[GGA-PBEsol] Ga2ZrMg (P4/mmm): density of states within about 0.2 eV of the Fermi level = 0.300 states/eV per atom, mean Fermi velocity = 7.288 10⁵ m/s, shear modulus (Hill average) = 64.28 GPa, Young's modulus (Hill average) = 157.0 GPa, elastic constant C11 = 166.7 GPa, elastic constant C12 = 42.08 GPa
[vdW-DF-cx] GaAg2SrSi (I4mm): density of states within about 0.2 eV of the Fermi level = 0.379 states/eV per atom